Within HSE06, ordered TaPtSi₀.₅Ge₀.₅ (space group Pmn2₁) is found to have a formation energy of -0.71 eV atom⁻¹.
Within mBEEF, a S-on-vanadium substitution (S_{V}) (site 2 of 3) in Ba₅V₅O₁₄ (space group P3̄m1) (1 in 5) is found to have a D(E) averaged from about 0.4 eV below to about 0.4 eV above EF of 0.153 states/eV per atom, a spin polarisation near the Fermi level of 99.76 %, a total spin magnetic moment of the cell of 6 μ_B and a largest atomic spin magnetic moment of 2.242 μ_B.
ZrPd₆Si₄ (space group P6̄m2) was studied in PBEsol, where its D(E) averaged from about 0.4 eV below to about 0.4 eV above EF equals 0.397 states/eV per atom.
A Sb-on-Mo substitution (Sb_{Mo}) in delta1-MoN (5.56% Sb) was studied in r2SCAN, where its lattice constant a equals 2.880 Å, its unit-cell parameter c equals 2.883 Å, its average distance from the dopant site to its 6 nearest neighbors equals 2.371 Å and its lattice volume change on a per-atom basis equals 2.783 %.
Within r2SCAN, Ag₇Cu₂ (space group C2/m) is found to have a shortest interatomic distance d_min of 2.468 Å.
Within HSE06, a neutral Bi-on-Au antisite (Bi_{Au}) in CaAuBi₂ (space group P4/nmm) (32-atom cell, from the pure elements) (remark: doubtful: it includes the strain energy of another functional's geometry) is found to have a formation energy E_f of 0.87 eV.
Nb₆PtB₇ (space group P1) (close pair) was studied in r2SCAN, where its D(E) averaged from about 0.4 eV below to about 0.4 eV above EF equals 0.315 states/eV per atom and its energy of the pair relative to the two isolated defects equals -0.319 eV.
A Nb-on-In substitution (Nb_{In}) in CsCl-type PdIn (1 in 16) was studied in PET-MAD-S 1.6 (machine-learned potential), where its substitution energy equals 1.04 eV.
Within r2SCAN, the (100) surface of K2PdTe2 (space group Immm) (8.0 Å film) is found to have a surface energy σ of 0.62 J/m2.
Pt₄AuSn (space group P2₁/m) was studied in PBEsol, where its D(E) averaged from about 0.4 eV below to about 0.4 eV above EF equals 0.566 states/eV per atom, its Hill-averaged shear modulus GH equals 48.33 GPa, its Young's modulus (Voigt–Reuss–Hill average) equals 135.4 GPa, its νH equals 0.400, its vL (polycrystal) equals 3.926 km/s and its polycrystalline transverse sound velocity equals 1.600 km/s.
The (100) surface of Mg2AgGaS4 (space group I-42m) (5.7 Å film) was studied in r2SCAN, where its surface energy σ equals 0.89 J/m2.
Within PBEsol, ordered Sn₀.₅Ge₀.₅ (space group P6₃/mmc) is found to have a D(E) averaged from about 0.2 eV below to about 0.2 eV above EF of 0.040 states/eV per atom.
Cs₂TaClBr₅ (space group I4mm) was studied in HSE06, where its D(E) averaged from about 0.4 eV below to about 0.4 eV above EF equals 0.425 states/eV per atom.
Within PBEsol, a Sc-on-Ni substitution (Sc_{Ni}) in hexagonal perovskite BaNiO₃ (1 in 6) (remark: doubtful: the moment doesn't fit the electron count, so bands are partly filled on this k-mesh) is found to have a total spin magnetic moment of the cell of 0.868 μ_B and a largest atomic spin magnetic moment of 0.092 μ_B.
Within HSE06, Si₈P₇N (space group Cm) is found to have a volume of 19.1 Å^3/atom.
Within PBEsol, the (001) face of Pt₅Ag₆ (space group C2/m) (13.3 Å film) is found to have a D(E) averaged from about 0.2 eV below to about 0.2 eV above EF of 0.533 states/eV per atom.
An Y-on-Hf substitution (Y_{Hf}) in Hf₂Ge (space group I4/mcm) (1 in 16) was studied in PBEsol, where its substitution energy equals 0.64 eV.
Within AM05, a Sb-on-Co substitution (Sb_{Co}) in TaCo₂Al (space group Fm3̄m) (1 in 16) is found to have a D(E) averaged from about 0.4 eV below to about 0.4 eV above EF of 0.731 states/eV per atom, a spin polarisation near the Fermi level of -22.22 %, a total spin magnetic moment of the cell of 12.39 μ_B and a largest atomic spin magnetic moment of 0.904 μ_B.
Within r2SCAN, Ni₃Cu₃S₈ (space group R3̄m) is found to have a D(E) averaged from about 0.4 eV below to about 0.4 eV above EF of 0.626 states/eV per atom.
The (100) face of BaAg₂Bi₂ (space group P4/nmm) (7.4 Å film) was studied in r²SCAN+SOC (remark: doubtful: it includes the strain energy of another functional's geometry), where its surface energy σ equals 0.52 J/m2.
Within HSE12, InAs is found to have a calculated widest band gap in the vicinity of the Fermi level of 0.637 eV and a calculated highest occupied to lowest unoccupied eigenvalue gap of 0.637 eV. As measured, it has a band gap of 0.36 eV (cubic, 300 K).
Within r²SCAN+D3(BJ)-ATM, cubic antiperovskite Ba₃SnO is found to have a calculated highest occupied to lowest unoccupied eigenvalue gap of 0.000 eV.
A neutral Al-on-Mn antisite (Al_{Mn}) (next to 6 Al, 2 Ga and 4 Mn) in ordered MnGa₀.₂₅Al₀.₇₅ (space group Pmmm) (32-atom cell, from the pure elements) was studied in r2SCAN, where its formation energy E_f equals 0.60 eV.
TiCo (space group Cmcm) was studied in PBEsol, where its volume equals 12.8 Å^3/atom.
Within HSE06, the (100) surface of RbLiWO4 (space group I-4) (14.4 Å film) is found to have a calculated minimum direct energy gap of 5.848 eV.
A Mg-on-Pd substitution (Mg_{Pd}) in MnP-type PdSi (1 in 16) was studied in MACE-MPA-0 (machine-learned potential), where its substitution energy equals 1.41 eV.
The (100) face of Co₂NiAl (space group I4̄m2) (7.3 Å film) was studied in HSE06, where its net magnetic moment μ equals 0.97 μB/atom.
The (001) face of WPt₂Ni₂ (space group C2/m) (8.6 Å film) was studied in r²SCAN+rVV10 (remark: doubtful: it includes the strain energy of another functional's geometry), where its surface energy σ equals 2.96 J/m2.
A Si-on-Al substitution (Si_{Al}) (site 1 of 2) in In₄Al₂P₃As₃ (space group P3m1) (1 in 8) was studied in HSEsol, where its calculated highest occupied to lowest unoccupied eigenvalue gap equals 0.000 eV.
Ni₅Sb₂ (space group P1̄) was studied in r²SCAN+rVV10+SOC, where its D(E) averaged from about 0.4 eV below to about 0.4 eV above EF equals 0.719 states/eV per atom.
Within PBEsol, a neutral missing Al atom (V_{Al}) (3-fold site) in GdAl₃C₃ (space group P6₃/mmc) (42-atom cell) is found to have an average outward breathing displacement of the defect's nearest neighbours of 0.089 Å and a maximum host-atom displacement Δr_max of 0.100 Å.
Within HSE06, Mg substituting for Sn in Au3SnSb2 (space group I4/mmm) (1 in 5) (remark: doubtful: it includes the strain energy of another functional's geometry) is found to have a substitution energy of -0.70 eV.